Calculated properties

HSEsol predicts that a nanosheet of silicon phosphide (SiP) has a calculated smallest direct gap of 2.987 eV.
r2SCAN+rVV10 predicts that a sheet of NbS2H (two layers, parallel, S over S) has a calculated smallest direct gap of 2.834 eV.
HSE06+D3 predicts that a nanosheet of Ca2In2S5 (two layers, parallel, S over In) has a calculated smallest direct gap of 1.829 eV and an adhesion energy between the two layers of 0.203 J m-2.
LDA predicts that a nanosheet of PbAt2 has a calculated smallest direct gap of 2.366 eV.
HSE06+D3 predicts that a nanosheet of Te2Se (two layers, turned 180°, Te over Te) has a calculated smallest direct gap of 0.991 eV and an adhesion energy between the two layers of 0.227 J m-2.